Simulation summary

compound; space group; system; method; remark; result
ZnGaInO4; P2/m, #10; oxygen–gallium divacancy, ordered-cation model, O site with local environment Ga×2, Zn×2, mean 1.99 Å, N↑ − N↓ equivalent to 1 μB at q = 0 and 0 μB at q = -1; HISS; this method missed its lab check; "acceptor ionization energy (0/1-) 1.67 eV; (0/1-) level's depth below the conduction band minimum 2.38 eV"
ZrSiO4; I4_1/amd, #141; H in an interstitial position neighboring H in an interstitial position, charge 0, atom: Zr with 8 O at 2.14 to 2.28 Å and 2 H at 2.22 Å, 2.2 Å from the defect; r²SCAN; -; "ground-state Bader charge of Zr 2.74 e; change in Zr Bader charge relative to the perfect crystal -0.01 e"
bare In0.5Ga0.5As(110) with adsorbed AlMe2Cl; -; molecular adsorbate, areal density 0.69 nm⁻²; RPBE-D3//r²SCAN+rVV10; "the same calculation in r2SCAN+rVV10 missed its lab check; the alloy is an ordered stand-in; counts from the monomer, though the vapour can be largely dimers"; ΔE_ads (negative means binding) -1.37 eV
methylated amorphous SiO2 as a model for SiOCH, with 2.8 Si–CH3 nm⁻² and 1.4 OH nm⁻²; -; "reaction O-H* + Ru(tmm)(CO)3 → O-Ru(CO)3(tmm·H)* (Ru(tmm)(CO)3 = tricarbonyl(trimethylenemethane)ruthenium) at a full inhibitor layer of butyltrihydroxysilane (bound by Si(nBu)(OH)3 → SiC4H11O3* + H*; 2.8 per nm²), less one molecule per cell,, at a gas pressure of 10 Pa, in a 1.45 nm² simulation cell"; transition-state theory on optB88-vdW//r²SCAN+rVV10; "not checked against measurements; a higher saddle may lie on the way; a surface atom is drawn up, over an unknown barrier; an unconfirmed saddle; one patch of a glass that a learned potential made; the product can fall back, so it assumes a further step that takes 1 s; the slab may have a lower form; with estimated vibrations"; "log10 of the net rate per site in s⁻¹ at 150 °C, ignoring competing reactions -10.2; log10 of the net rate per site in s⁻¹ at 250 °C, ignoring competing reactions -10.6; log10 of the net rate per site in s⁻¹ at 350 °C, ignoring competing reactions -11.1"
the reaction Ru(C2H5)Cp(CO)2* + H* → RuCp(CO)2* + C2H6* on Ru(10-15); -; -; r²SCAN+rVV10//rev-vdW-DF2; "the same calculation in rev-vdW-DF2 missed its lab check; a much lower path may exist"; activation energy relative to the separately adsorbed reactants 2.30 eV
SiMe3F adsorbed on bare α-Al2O3(0001); -; coverage 0.73 per nm², reacted: split into SiC2H6F (on Al and O) and CH3 (on Al), 1 Si-C bond opened; RPBE-D3//r²SCAN+rVV10; "not checked against measurements; other products may be lower"; reactive adsorption energy from the gas (negative if exothermic) -1.43 eV
Ag_3 on O-terminated TiN(111), O filling every site of the next N layer; -; unreacted with the surface; r²SCAN+rVV10; "this method missed its lab check; an idealized termination"; energy of the heaped or upright form less the flat-lying form -0.28 eV
the gas-phase dissociative electron attachment e⁻ + Mo(NtBu)2(OH) → Mo(NtBu)2 + OH⁻; -; -; r²SCAN-D4//ωB97X-D3(BJ); "not checked against measurements; a ground state's spin is unsure"; thermochemical reaction threshold ΔE(0 K) 3.17 eV
c-In2O3; -; native O interstitial neighboring a Hf-on-In substitution, charge +1, C1 symmetry, local vibrational mode: the 2nd highest of 2, an asymmetric Hf-O-In stretch; RPBE at r²SCAN's lattice; "its lab check passed, but had no case like this; may lie within the host's longitudinal optical band"; harmonic frequency ω 653 cm-1
Cl transfer from adsorbed SiCl3OC(CH3)(CHC(CH3)(O)) to the Si-terminated PtSi(011) surface (lattice constants b < a < c) to give SiCl2OC(CH3)(CHC(CH3)(O))* and Cl*; -; -; harmonic transition-state theory on r²SCAN+rVV10//rev-vdW-DF2; "the same calculation in rev-vdW-DF2 missed its lab check on barriers; a lower, chelated state may have been missed"; "log10 of the forward rate constant in s⁻¹ at 200 °C 2.4; log10 of the forward rate constant in s⁻¹ at 300 °C 4.1; log10 of the forward rate constant in s⁻¹ at 400 °C 5.4"
dipolar dissociation (DD) channel e⁻ + SnOCl → Cl⁻ + [SnO]⁺ + e⁻ (gas phase); -; -; r²SCAN-D4//ωB97X-D3(BJ); not checked against measurements; thermochemical reaction threshold ΔE(0 K) 8.11 eV
monoclinic HfO2; P21/c; interstitial C, net spin 1 μB at charge -3 and 0 μB at charge -4, in a metastable form at charge -4; r²SCAN; "one charge is never the lowest (negative U); the same atoms are lower as another defect; such values missed their lab check"; "relaxation energy in charge state -3, from the equilibrium geometry of charge state -4 1.49 eV; Huang–Rhys factor in charge state -3, starting from the geometry of charge state -4 77; effective phonon energy at charge -3, -3/-4 configuration coordinate 16 meV; relaxation energy in charge state -4, from the equilibrium geometry of charge state -3 1.19 eV; Huang–Rhys factor in charge state -4, starting from the geometry of charge state -3 65; effective phonon energy at charge -4, -3/-4 configuration coordinate 15 meV"
the reaction [CH3][N]1[SiH]2[N]([CH3])[C]12[CH3]* → cyclo[C(CH3)N(CH3)SiHN(CH3)]* on Ir(111); -; -; harmonic transition-state theory on r²SCAN+rVV10//rev-vdW-DF2; "the same calculation in rev-vdW-DF2 missed its lab check on barriers; it probably has a faster way to split; further bonds break past the saddle"; "log10 of the reverse rate coefficient in s⁻¹ at 300 °C 4.3; log10 of the reaction probability per incident gas molecule at 300 °C 0.0"
clean Rh(111) surface; -; "O atom (in C10H10Co2O4; bonded to C, and to Rh of the surface) of reacted dicobalt hexacarbonyl tert-butylacetylene (split into C10H10Co2O4 (on Rh) and 2 × CO (on Rh)), surface coverage 1.01 nm⁻²"; r²SCAN ΔSCF on r²SCAN+rVV10 geometries; "not checked against measurements; other products may be lower"; "core-level O 1s binding-energy shift (relative to O bonded to C in gaseous CCTBA, after adding the adsorbate-free surface's work function) -3.62 eV; initial-state part of the O 1s shift (relative to O bonded to C in gaseous CCTBA, after adding the adsorbate-free surface's work function) -0.59 eV; final-state (screening) part of the O 1s shift (relative to O bonded to C in gaseous CCTBA, after adding the adsorbate-free surface's work function) -3.03 eV"
VAl3; I4/mmm, #139; Al-on-vanadium antisite defect, D0_22 structure; PBEsol + defect scattering theory; "not checked against measurements; only the initial slope, as a whole at.% may add far less; may not be converged with the cell's size"; Δρ0,avg/c in the dilute limit 163 μΩ cm per at.%
anatase TiO2 with 1 Y for Ti and 1 Ta for Ti in 16 formula units; -; lowest arrangement found, stress-free, space group P1, the ideal anatase cell's axes a ≤ b, single domain at 0 K and fixed strain; r²SCAN+rVV10 with PBEsol's Born charges and ε∞; "this method missed its lab check; the cell is polar, so this may be a frozen ferroelectric's response"; "minimum principal static relative permittivity 25.7; second-largest eigenvalue of the total (electronic + ionic) dielectric tensor 53.8; static relative permittivity εr (maximum principal value) 61.2"